[r2SCAN+rVV10] BaCa2Sb2 [P-3m1]: V/N = 38.5 Å3/atom
[DFT (PBE)] K2ZrS3 [Cmc21]: V/N = 29.8 Å3/atom
[r2SCAN+rVV10] Co3Hf3SbTe3 [R3m]: V/N = 21.1 Å3/atom
[DFT (r2SCAN)] Sr5CuF12 [C2/m]: V/N = 15.7 Å3/atom
[DFT (r2SCAN)] Mg3SbN [P63/mmc]: V/N = 17.8 Å3/atom
[DFT (r2SCAN)] Cs2Au2Bi [C2/c]: V/N = 40.6 Å3/atom
[DFT (PBE)] CaHfO3 [R-3]: V/N = 13.8 Å3/atom
[DFT (r2SCAN)] monoclinic Cu2SiS3: V/N = 17.4 Å3/atom